formula & symmetry & case & functional & result \\
\hline
InSn & #187 & - & MS2 & density of states within about 0.2 eV of the Fermi level 0.523 states/eV per atom; mean Fermi velocity 12.73 10⁵ m/s \\
ScZn$_{2}$ & #191 & biaxially strained by -3% in the (0001) plane & rSCAN & density of states within about 0.2 eV of the Fermi level 0.538 states/eV per atom; mean Fermi velocity 5.548 10⁵ m/s \\
Ag2AuIn & F-43m & - & WC & density of states within about 0.2 eV of the Fermi level 0.265 states/eV per atom \\
TiS & P63/mmc & - & PBEsol+SOC & density of states within about 0.2 eV of the Fermi level 0.637 states/eV per atom \\
AlNi$_{3}$Ti$_{2}$ & #123 & constrained to the Ti$_{2}$Ru$_{3}$Al lattice & BLYP & density of states within about 0.2 eV of the Fermi level 1.110 states/eV per atom \\
AgIrSc$_{2}$ & #225 & - & SCAN+rVV10 & density of states within about 0.2 eV of the Fermi level 0.517 states/eV per atom; mean Fermi velocity 5.299 10⁵ m/s \\
IrO$_{4}$V & #65 & constrained to the RuIrO$_{4}$ lattice & AM05 & density of states within about 0.2 eV of the Fermi level 0.635 states/eV per atom; spin polarisation near the Fermi level 49.85 %; largest spin moment on one atom 0.816 μB \\
F$_{2}$LiMn$_{3}$S$_{4}$ & #164 & uniaxial strain ε = +2% along [11-20] & DFT-LDA & density of states within about 0.2 eV of the Fermi level 0.388 states/eV per atom; spin polarisation near the Fermi level 64.71 %; largest spin moment on one atom 4.210 μB \\
CoRh$_{2}$Zn & #123 & - & r2SCAN meta-GGA & density of states within about 0.2 eV of the Fermi level 0.469 states/eV per atom; mean Fermi velocity 4.693 10⁵ m/s; spin polarisation near the Fermi level -53.26 %; shear modulus (Hill average) 90.55 GPa; Young's modulus (Hill average) 237.4 GPa; largest spin moment on one atom 2.397 μB \\
Au$_{2}$CaMg & #123 & +2.4% [100]/[001] shear strain & WC & density of states within about 0.2 eV of the Fermi level 0.401 states/eV per atom; mean Fermi velocity 8.204 10⁵ m/s \\
CNSiZr & #160 & - & r2SCAN meta-GGA & density of states within about 0.2 eV of the Fermi level 0.277 states/eV per atom; mean Fermi velocity 6.124 10⁵ m/s \\
ordered VS$_{1.5}$Te$_{0.5}$ & #156 & constrained to the Ge$_{2}$S$_{3}$Te lattice & DFT (PBEsol) & density of states within about 0.2 eV of the Fermi level 0.620 states/eV per atom; spin polarisation near the Fermi level 75.20 %; largest spin moment on one atom 1.414 μB \\